α-cristobalite SiO2(101) with 2.4 OSiMe3 and 2.4 OH per nm², C atom (in a molecule with no bond to the surface; bonded to H and 2 C) of intact adsorbed 2,2,6,6-tetramethyl-3,5-heptanedione (enol), coverage 0.61 per nm² by PBEsol ΔSCF on r2SCAN+rVV10 geometries (remark: not checked against measurements; one of several forms of this termination) => core-level C 1s binding-energy shift (relative to C bonded to H and 2 C in gaseous Hthd) -0.10 eV
bare (101) surface of anatase TiO2, C atom (in C4F6; bonded to F and 2 C; one of 2 alike) of reacted hexafluorobutadiene (rearranged), adsorbed at a surface density of 0.86 × 10¹⁴ per cm² by r2SCAN ΔSCF on r2SCAN+rVV10 geometries (remark: not checked against measurements; other products may be lower) => core-level C 1s binding-energy shift (relative to C bonded to 2 C and F in gaseous C4F6) -0.01 eV, initial-state part of the C 1s shift (relative to C bonded to 2 C and F in gaseous C4F6) 1.21 eV, final-state (screening) part of the C 1s shift (relative to C bonded to 2 C and F in gaseous C4F6) -1.22 eV
clean Al(111) surface, C atom (bonded to 3 H and Si; one of 2 alike) of intact adsorbed SiMe2(NMe2)2, adsorbed at a surface density of 0.91 × 10¹⁴ per cm² by PBEsol ΔSCF on r2SCAN+rVV10 geometries (remark: not checked against measurements; the hole is probably overscreened in this small cell) => core-level C 1s binding-energy shift (relative to C bonded to 3 H and Si in gaseous SiMe2(NMe2)2, after adding the adsorbate-free surface's work function) -0.51 eV
clean Mo(110) surface, C atom (bonded to 3 H and N; one of 4 alike) of intact adsorbed SiMe2(NMe2)2, adsorbed at a surface density of 0.89 × 10¹⁴ per cm² by r2SCAN ΔSCF on r2SCAN+rVV10 geometries (remark: not checked against measurements; at best metastable, as a reacted form is lower) => core-level C 1s binding-energy shift (relative to C bonded to 3 H and N in gaseous SiMe2(NMe2)2, after adding the adsorbate-free surface's work function) -0.32 eV
clean Ag(111) surface, C atom (in C2H6Al; bonded to 3 H and Al; one of 2 alike) of the adsorbed product of the step AlMe3 → AlMe2* + Me*, adsorbed at a surface density of 0.87 × 10¹⁴ per cm² by RPBE ΔSCF on r2SCAN+rVV10 geometries (remark: not checked against measurements; the product may have lower forms) => core-level C 1s binding-energy shift (relative to C bonded to 3 H and Al in gaseous AlMe3, after adding the adsorbate-free surface's work function) -1.89 eV
pristine (10-10)-oriented slab of wurtzite-phase ZnO, C atom (in C9H21O3Ti; bonded to H, O and 2 C; C-O 1.42 Å, C-C 1.52 Å) of the adsorbed product of the step Ti(OiPr)4 → Ti(OiPr)3* + OiPr*, adsorbed at a surface density of 0.75 × 10¹⁴ per cm² by HSE06 ΔSCF on r2SCAN+rVV10 geometries (remark: not checked against measurements; the product may have lower forms) => core-level C 1s binding-energy shift (relative to C bonded to H, O and 2 C in gaseous Ti(OiPr)4) 0.68 eV
amorphous HfO2 with 6.7 OH per nm², C atom (in C6H17HfN2O; bonded to 3 H and C; one of 2 alike) of the adsorbed product of the step O-Hf(NEtMe)3* + H2O → O-Hf(NEtMe)2(OH)* + HNEtMe (earlier: Hf(NEtMe)4 binds at O-H and loses NEtMe as HNEtMe), coverage 0.84 per nm² by HSE06 ΔSCF on r2SCAN+rVV10 geometries (remark: not checked against measurements; one small patch, and a learned potential made the glass; the product may have lower forms) => core-level C 1s binding-energy shift (relative to C bonded to 3 H and C in gaseous Hf(NEtMe)4) -0.96 eV
bare Pd(111), C atom (in C5MoO5; bonded to O and Mo) of reacted Mo(CO)6 (split into C5MoO5 (on Pd) and CO (on Pd)), coverage 0.95 per nm² by r2SCAN ΔSCF on r2SCAN+rVV10 geometries (remark: not checked against measurements; other products may be lower; a charge-transfer final state, so the main line may lie higher) => core-level C 1s binding-energy shift (relative to C bonded to O and Mo in gaseous hexacarbonylmolybdenum, after adding the adsorbate-free surface's work function) -2.55 eV, final-state (screening) part of the C 1s shift (relative to C bonded to O and Mo in gaseous hexacarbonylmolybdenum, after adding the adsorbate-free surface's work function) -2.69 eV